Computed values

With r²SCAN+U, we obtain for Li4CoFe2O7 (space group C2) a net magnetic moment μ of 0.0 μ_B/atom.
Calculations on Ba2CdP2 (space group Cmc2_1) with r²SCAN yield a net magnetic moment μ of 0.0 μ_B/atom.
Calculations on Cs2NaHoS3 (space group C2/m) with r²SCAN (remark: 4f moments left out) yield a net magnetic moment μ of 0.0 μ_B/atom.
Calculations on RaLu2O4 (space group Cmcm) with r²SCAN yield a net magnetic moment μ of 0.0 μ_B/atom.
Calculations on Sc2Zr5O13 (space group Cm) with PBE yield a net magnetic moment μ of 0.0 μ_B/atom.
With r²SCAN+rVV10, we obtain for Si3B2C3S2 (space group P3m1) a net magnetic moment μ of 0.0 μ_B/atom.
Calculations on LuAuSi (space group P-6m2) with r²SCAN yield a net magnetic moment μ of 0.0 μ_B/atom.
Calculations on Er5Si3 (space group P63/mcm) with r²SCAN (remark: 4f moments left out) yield a net magnetic moment μ of 0.0 μ_B/atom.
With r²SCANh, we obtain for magnesium germanium phosphide (space group I-42d) a net magnetic moment μ of 0.0 μ_B/atom.
Calculations on AgHS (space group P4_1) with r²SCANh yield a net magnetic moment μ of 0.0 μ_B/atom.
With PBE, we obtain for Zr2Pt2InSb (space group I-42d) a net magnetic moment μ of 0.0 μ_B/atom.
Calculations on PbSb2O6-type strontium metaantimonate (space group P-31m) with PBE yield a net magnetic moment μ of 0.0 μ_B/atom.